Calculated properties

Task: estimate the ωB97M-V//r²SCAN+rVV10 result for the ligand transfer F* + BCl3 → Cl* + BFCl2, which hands Cl to a top Al atom (originally bonded to 3 O and 3 F; already with 2 Cl in place of as many F) on fluorinated α-Al2O3(0001), θ(F) = 15.3 nm⁻² (periodic surface cell, 1.37 nm² in area) (remark: not checked against measurements; a state may be metastable).
Answer: energy of the separated products relative to the separated reactants, in the most stable surface configuration found 0.72 eV

Q: What does optB88-vdW//r²SCAN+rVV10 give for the reaction PH2(tBu) → PH2* + tBu* (PH2(tBu) = (tert-butyl)phosphine) on clean Si(100)-p(2×2) with buckled dimers (1.18 nm² of surface per supercell) (remark: not checked against measurements)?
A: The reaction energy to the adsorbed products, relative to the separated reactants is -2.84 eV.

Q: What does RPBE//rev-vdW-DF2 give for CH2NH2* → CH2NH* + H* on N/Ti-terminated TiN(100) (remark: not checked against measurements)?
A: The reaction energy E_rxn, non-interacting separate adsorbates is 0.64 eV.

Task: estimate the ωB97M-V//r²SCAN+rVV10 result for the reaction Si-H* + Ru(tmm)(CO)3 → Si-Ru(CO)3(tmm·H)* (Ru(tmm)(CO)3 = tricarbonyl(trimethylenemethane)ruthenium) on alpha-cristobalite SiO2(101) with 4.9 surface Si-H sites/nm² (1.63 nm² of surface per supercell) (remark: not checked against measurements).
Answer: reaction energy to the adsorbed products, relative to the separated reactants -0.63 eV